First-principles data

Crystal & Symmetry & Case & Functional & Remark & Result \\
\hline
amorphous ZrO2 on amorphous Al2O3 & - & O atom (bonded to 1 Al at 1.76 Å and 2 Zr at 2.04 to 2.24 Å; 2.0 Å from the defect's centre; 0.6 Å into the amorphous Al2O3 from the interface) at an O vacancy (charge +2; 2.0 Å into the amorphous Al2O3 from the interface) in a stack & HSE06 ΔSCF & atoms' shifts narrowly missed their lab check; one small model of the interface; includes a wider rearrangement of the stack & core-level O 1s binding-energy shift (relative to the same atom without the defect) 0.13 eV \\
a shorted capacitor of polar (Pca21) Hf0.5Zr0.5O2 (001) between Zr(0001) electrodes & - & 8 cation planes thick, ordered alloy, hcp Zr strained to fit the film, abrupt single-domain model, polarization counted from cubic fluorite, polarized from bottom to top, with one O moved from the film's outermost layer into the electrode at the bottom interface, one per 79 Å², neutral cell & PBEsol with a finer k-mesh on r²SCAN+rVV10 geometries & the same calculation in r2SCAN+rVV10 missed its lab check; the electrode is strained by up to 6.6%; an electrode reconstructed & energy to move that O into the electrode -0.17 eV \\
cubic Al2Sc & Fd-3m, #227 & added Sc atom, in an Al site, the original Al pushed off it & r²SCAN + defect scattering theory & not checked against measurements; less reliable, as a host atom has left its site & residual resistivity in the dilute limit 47.1 μΩ cm per at.% \\
4H-SiC & P6_3mc, #186 & defect pair of a carbon vacancy and scandium replacing silicon (V_C–Sc_Si), C_h–Si_k site pair, total magnetization 0 μ_B (q = +1) and 1 μ_B (q = 0) & DD-r²SCAN + one-dimensional multiphonon theory with HSE06 coupling & other routes probably dominate; such values missed their lab check badly, and real capture can be far faster & direct multiphonon capture cross-section at 300 K (hole capture at charge 0) 8.1e-21 cm² \\
cubic Y2O3 & Ia-3, #206 & defect pair of an oxygen self-interstitial and germanium replacing yttrium (O_i–Ge_Y), minimum-energy configuration at every charge state & HSE & not checked against measurements & change in formation energy at a hydrostatic volume change of -1.5% (charge +1, Fermi level at the valence band top) -75 meV; change in formation energy at a hydrostatic volume change of +1.5% (charge +1, Fermi level at the valence band top) 66 meV; change in formation energy at -2% biaxial strain in the (001) plane in the most favourable orientation (charge +1, Fermi level at the valence band top) -107 meV; change in formation energy at +2% biaxial strain in the (001) plane in the most favourable orientation (charge +1, Fermi level at the valence band top) 92 meV; change in formation energy at -1% strain under uniaxial stress along [110] in the most favourable orientation (charge +1, Fermi level at the valence band top) -47 meV; change in formation energy at +1% strain under uniaxial stress along [110] in the most favourable orientation (charge +1, Fermi level at the valence band top) -12 meV \\
GaN & - & defect pair of manganese replacing gallium and aluminum replacing gallium (Mn_Ga–Al_Ga), charge 0, spin 2, about Cs symmetry, nucleus: Ga with 4 N at 1.94 to 1.98 Å, 3.16 Å from the atom with the most spin & HSE & the isotropic part lacks core polarization & isotropic ⁶⁹Ga hyperfine coupling a 11.0 MHz; axial ⁶⁹Ga hyperfine coupling b (A∥ = a + 2b) 0.63 MHz \\
hexagonal Ti3SiC2 & P6_3/mmc, #194 & interstitial tantalum (Ta_i) diffusion & RPBE on r²SCAN geometries & not checked against measurements & migration barrier (within the (001) plane) 0.63 eV; solution energy at the highest saddle (against bulk Ta) 3.04 eV; energy of the true interstitial above the lowest form, where it takes a host atom's site 0.40 eV; migration barrier as a true interstitial, never resting on a host atom's site 0.82 eV \\
tetragonal HfSiO4 & I4_1/amd, #141 & platinum replacing silicon (Pt_Si) & HSE & - & distance from the Pt atom to its nearest neighbour, O (charge -1) 1.92 Å; displacement of the Pt atom from the lattice site (charge -1) 0.00 Å; distance from the Pt atom to its nearest neighbour, O (charge -2) 1.97 Å; displacement of the Pt atom from the lattice site (charge -2) 0.00 Å; distance from the Pt atom to its nearest neighbour, O (charge -4) 1.96 Å; displacement of the Pt atom from the lattice site (charge -4) 0.91 Å \\